Computed values

Formula, Space group, Theory, Computed energy band gap [eV]
CuCl₂·2H₂O, C2/m, r²SCAN+rVV10, 1.39